Simulation summary

ordered Sn0.125Si0.875 in P-43m
functional: r2SCAN+rVV10
formation energy: 0.08 eV/atom

Hg16Cd15TcO16Se16 in P1
functional: r2SCAN
largest atomic moment: 0.53 μB
magnetisation: 0.02 T

In3AlO6 in R-3
functional: HSE06
volume: 11.8 Å³/atom

AcPt2Al in P63/mmc, neutral vacancy on the platinum sublattice (V_Pt)
functional: r2SCAN
change of the net moment by a vacancy: 0.00 μB

GdFeO3-type SrRuO3(010) slab
functional: RPBE
adsorption energy of H by RPBE: -0.73 eV

Rb3Hg2Cl7 in I4/mmm
functional: r2SCAN
net magnetic moment: 0.00 μB/atom

Ge3As2Se6 in R-3m
functional: r2SCAN+rVV10
formation energy: -0.13 eV/atom

Sr2CaZr3O9 in P4/mmm
functional: r2SCAN+rVV10
density: 4.99 g/cm³
energy above competing phases: 105 meV/atom
cohesive energy: 6.84 eV/atom

double perovskite La2MgTiO6
functional: HSE06
calculated band gap: 4.94 eV

BaW2O6 in C2/m
functional: HSE06
calculated band gap: 2.49 eV

Sr2NiGa in R3m, (0001) surface, no spin
functional: r2SCAN+rVV10
surface energy: 0.37 J/m2

Sr5O4 in I4/m
functional: r2SCAN
volume: 20.1 Å³/atom

Sc5Ir19P12 in P-62m
functional: r2SCAN
elongation of the equilibrium shape: 1
flatness of the equilibrium shape: 1.143
share of the equilibrium shape on its main form of face: 56 %
mean surface energy of the equilibrium shape: 1.43 J/m²
formation energy of a 5 nm particle: -0.656 eV per atom
sphericity of the equilibrium shape: 0.96

HoIrGe in Pnma
functional: r2SCAN
formation energy: -1.04 eV/atom

SrGeTeO6(10-12) slab in P312
functional: r2SCAN+rVV10
remark: may be polar
surface energy: 1.23 J/m2

Pd6S in P4/mmm
functional: r2SCAN
formation energy: -0.11 eV/atom

CdWN2 in P63/mmc
functional: r2SCAN+rVV10
density: 10.76 g/cm³
energy above competing phases: 128 meV/atom
cohesive energy: 5.09 eV/atom
states at Fermi level: 0.22 per eV per atom

ordered Cd0.25Zn0.75S in P-43m
functional: DD-RSH-CAM with spin-orbit coupling
calculated excess of the least direct gap over the band gap by DD-RSH-CAM: 0.00 eV

BaAu2 in P6/mmm
functional: r2SCAN
net magnetic moment: 0.00 μB/atom

MnCr8Hf7F48 in P-1
functional: r2SCAN+U
remark: the magnetic order is undecided
largest atomic moment: 4.22 μB
magnetisation: 0.42 T
size of the spin polarisation at Fermi level: 100 %
lead of parallel spins over the best other order: 0.0 meV per magnetic atom

Ti2Sn3O10 in Cmm2
functional: HSE06
calculated least direct gap: 3.59 eV

MgHfN2 in I41/amd
functional: HSE06 with spin-orbit coupling where it matters, at 300 K
density-of-states mass of the holes in HSE06: 0.76 mₑ

BaCd15O16 in Im-3m
functional: HSE06
formation energy: -1.10 eV/atom

In3VO6 in R-3
functional: r2SCANh
calculated least direct gap: 1.40 eV
density: 6.65 g/cm³
energy above competing phases: 29 meV/atom